Computed values

We ran r²SCAN+SOC on MoFe2GaN (P4/mmm) and found that its orbital moment of Fe for c-axis magnetisation is 0.049 Bohr magnetons and its orbital moment of N for c-axis magnetisation is -0.005 Bohr magnetons.
When O vacancy in CsSb(PO4)2 (P-3) (site 2d at 1/3 2/3 0.15, in the growth that favours it most) is calculated with r²SCAN with HSE06 band edges (remark: further charges may be stable), the formation energy (charge +2, Fermi level at VBM) is -1.93 eV.
When orthorhombic Y5PtAg2 (Pbam) is calculated with DFT (r2SCAN), the EFG tensor eigenvalue Vzz for Pt is 39.2 ×10²¹ V/m² and the Pt-site field-gradient asymmetry parameter is 0.16.
When a native N interstitial in monoclinic ordered In0.25Ga0.75N (Cm) is calculated with r²SCAN with HSE06 band edges, the unpaired electron number in the q = +3 state is 0.00.
When trigonal RbEu2Cl6 (P-31m) is calculated with r²SCAN+rVV10, the average QTAIM atomic volume of Rb is 29.1 Å^3, the average QTAIM atomic volume of Eu is 18.5 Å^3 and the average QTAIM atomic volume of Cl is 37.6 Å^3.
When orthorhombic SrPtGa4 (Cmcm) is calculated with DFT (r2SCAN), the EFG tensor eigenvalue Vzz for Pt is 6.22 ×10²¹ V/m² and the Pt-site field-gradient asymmetry parameter is 0.48.
We ran DFT (r2SCAN) on a neutral missing Ca atom in tetragonal CaGaN (P4/nmm) (under calcium-rich conditions) (remark: ends as Ga on Ca's site, 4.2 Å from a vacancy of Ga) and found that its E_form is 4.21 eV.
When chlorine interstitial at the NiSi(010)/Si(001) interface (impurity sheet density 1.69×10¹⁴ cm⁻²) is calculated with hybrid DFT (HSE06) (remark: another sort of site lies lower; a lone dopant may differ; an idealized interface; the same calculation in r2SCAN failed its lab check), the ΔE (interstitial in Si bulk minus main interface site) is 2.01 eV, the E_rel (substitutional, Si atomic layer 2, main interface site = 0) is 0.05 eV and the E(interstitial in NiSi bulk) − E(main interface site) is 3.85 eV.
When Y-site Zr in monoclinic YSc2In3Se6 (C2/m) is calculated with hybrid DFT (HSE06), the donor level (0/+1) above Ev is 0.38 eV, the donor level (0/+1) below Ec is 0.35 eV, the acceptor level (-1/0) above Ev is 0.69 eV and the acceptor level (-1/0) below Ec is 0.03 eV.
We ran DFT (r2SCAN) on Mg2CdZn2S5 (I-4m2) and found that its rms vibrational amplitude of magnesium in the c direction at 298 K is 0.113 Å, its root-mean-square displacement of magnesium perpendicular to the c axis at 298 K is 0.113 Å, its rms vibrational amplitude of cadmium in the c direction at 298 K is 0.123 Å, its root-mean-square displacement of cadmium perpendicular to the c axis at 298 K is 0.127 Å, its rms vibrational amplitude of zinc in the c direction at 298 K is 0.114 Å and its root-mean-square displacement of zinc perpendicular to the c axis at 298 K is 0.107 Å.
When P on Ge's site next to Y on Ge's site in alpha-quartz GeO2 (P3121) is calculated with PBE0 (remark: the host may rearrange around P_Ge–Y_Ge(+2); Y_Ge can rearrange into a lower defect; the host may rearrange around Y_Ge(+1)), the pairing energy (energy cost of separating the pair) for P(Ge)^{•} + Y(Ge)^{•} -> (P(Ge)–Y(Ge))^{••} is 0.31 eV.
We ran DFT (r2SCAN) on rhombohedral MgOsF6 (R-3) and found that its absolute value of eQV_zz/h at the osmium nucleus is 944 MHz and its highest pure quadrupole resonance frequency of osmium is 473 MHz.
We ran r²SCAN with HSE06 band edges on an In-on-Mg antisite defect in orthorhombic Mg2InPN4 (Pmn21) (chemical potentials set by the host's decomposition products) and found that its formation energy ΔEf with the Fermi level at the center of the bandgap is -0.53 eV.
We ran GW (G0W0@r²SCAN) on tetragonal Ba2AgCuSe2F2 (P-4m2) and found that its calculated direct gap Eg^dir is 2.80 eV, its calculated band gap with SOC is 2.75 eV and its calculated direct gap Eg,dir with spin-orbit coupling included is 2.75 eV.
When monoclinic Fe3Ir2 (C2/m) is calculated with DFT (r2SCAN), the EFG tensor eigenvalue Vzz for Ir is -6.03 ×10²¹ V/m², the Ir-site field-gradient asymmetry parameter is 0.27, the absolute value of eQV_zz/h at the iridium nucleus is 119 MHz and the highest pure quadrupole resonance frequency of iridium is 60.2 MHz.
We ran r²SCAN+rVV10 on the 197Au Mössbauer spectrum of BaPtAuBiSb (P21/m) and found that its quadrupole splitting ΔEQ of Au is -0.71 mm/s, its EFG tensor eigenvalue Vzz for Au is -6.71 ×10²¹ V/m² and its Au-site field-gradient asymmetry parameter is 0.01.
We ran DFT (r2SCAN) on monoclinic Ta8Nb2Au (C2/m) and found that its EFG tensor eigenvalue Vzz for Au is 24.2 ×10²¹ V/m² and its Au-site field-gradient asymmetry parameter is 0.16.
When MnP-type iron arsenide (Pnma) is calculated with r²SCAN+SOC, the anisotropy constant K is 0.071 MJ/m³ and the E_MCA is 0.012 meV per magnetic atom.
We ran r²SCAN+U on orthorhombic CuMgAuO4 (Imma) and found that its EFG tensor eigenvalue Vzz for Au is -12.0 ×10²¹ V/m², its Au-site field-gradient asymmetry parameter is 0.14, its absolute value of eQV_zz/h at the gold nucleus is 158 MHz and its highest pure quadrupole resonance frequency of gold is 79.3 MHz.
We ran hybrid DFT (HSE06) on As-site O in chalcopyrite-ordered In0.5Ga0.5As (remark: further charges may be stable) and found that its transition level (-1/+1) above Ev is 0.72 eV and its transition level (-1/+1) below Ec is 0.14 eV.
When barite-type barium chromate (geometry: r2SCAN) is calculated with G0W0@HSE06, the calculated direct gap Eg^dir is 5.38 eV. As measured, it has a band gap of 2.63 eV.
We ran GW (G0W0@r²SCAN) on ZnInON (Pca21) and found that its calculated direct gap Eg^dir is 1.38 eV, its VBM quasiparticle weight Z is 0.72, its CBM quasiparticle weight Z is 0.78, its calculated band gap with SOC is 1.38 eV and its calculated direct gap Eg,dir with spin-orbit coupling included is 1.38 eV.
When Y-site Zr in orthorhombic Y3ScO6 (Cmc21) (Wyckoff 8b, (x, y, z) = (0.2, 0.39, 0.05)) is calculated with hybrid DFT (HSE06), the acceptor level (-1/0) below Ec is 0.24 eV.
When S-site As in marcasite iron disulfide (Pnnm) is calculated with DD-RSH-CAM, the acceptor level (-1/0) above Ev is 1.47 eV and the acceptor level (-1/0) below Ec is 0.71 eV.